DFT results

We ran HSE06 with spin-orbit coupling where it matters, over all directions on CdZn2O3 (No. 9) and found that its electron effective mass is 0.22 m_e.
When CuCd2GaTe4 (No. 121) is calculated with r2SCAN+rVV10, the electron effective mass is 0.09 m_e.
We ran r2SCAN, over all directions on TlAsO2 (No. 9) and found that its electron effective mass is 0.53 m_e.
We ran HSE06 with spin-orbit coupling where it matters, over all directions on ZnV2O6 (No. 12) and found that its electron effective mass is 2.90 m_e.
When thortveitite-type In2Si2O7 (carriers: electrons) is calculated with HSE06 with spin-orbit coupling where it matters, over all directions, the electron effective mass is 0.39 m_e.
We ran HSE06 with spin-orbit coupling where it matters, over all directions on InGaO3 (No. 148) (carriers: electrons) and found that its electron effective mass is 0.23 m_e.
We ran HSE06 with spin-orbit coupling where it matters on Ti2SnO6 (No. 162) and found that its electron effective mass is 0.82 m_e.
When AgAlTeS (Cc) is calculated with r2SCAN+rVV10, without spin-orbit coupling, over all directions, the electron effective mass is 0.19 m_e.
We ran r2SCAN meta-GGA on Mg2GaSbN4 (No. 31) and found that its electron effective mass is 0.21 m_e.
When SrCeN2 (R-3m) is calculated with r2SCAN, without spin-orbit coupling, over all directions, the electron effective mass is 7.86 m_e.
We ran r2SCAN+rVV10, without spin-orbit coupling, over all directions on cadmoindite (CdIn2S4) and found that its electron effective mass is 0.15 m_e. Experimentally, CdIn2S4 (Fd-3m) has an electron mass of 0.18 m_e.
We ran r2SCAN, without spin-orbit coupling, over all directions on HgBeS2 (No. 122) and found that its electron effective mass is 0.26 m_e.